{"formula": "TiBi2S6", "sg": "No. 43", "xc": "r2SCAN meta-GGA", "remark": "doubtful: it includes the strain energy of another functional's geometry", "ΔEf [eV atom⁻¹]": -0.48}